| Formula | Space group | Case | Method | Debye temperature from elastic constants [K] |
|---|---|---|---|---|
| BaSrCd2 | R3m | - | DFT-r2SCAN | 129.6 |
| Sc4BiSe3 | Pmmm | - | DFT-HSE06 | 319.6 |
| FeIr2Al4 | I4/mmm, #139 | in the FeCo2Al4 lattice | DFT-r2SCAN | 542.5 |
| EuI3O9 | P21/c | - | DFT-PBEsol | 285.0 |